(1 0 0) Ta₅Mo₂ surface (I4/mmm), 8.1 Å thick film | r²SCAN | workfunction: 3.84 eV
FeCo₇Pd₄ (P3m1), Zn substituting for Co (site 1 of 7), dopant: Zn, 14.3% | HSEsol | density of electronic states g(E) within roughly 0.4 eV on either side of the Fermi level: 0.353 states/eV per atom | spin polarization near the Fermi level: -34.28 % | total spin magnetic moment of the cell: 16.47 Bohr magnetons | largest on-site spin moment: 3.290 Bohr magnetons
(112̄0) ordered AlP₀.₅Sb₀.₅ surface (R3m), 8.2 Å thick film | HSE | theoretical band gap E_g: 1.45 eV
V₂Mo₃Cr₄ (P3̄m1) | r²SCAN | volume per atom: 13.2 Å^3/atom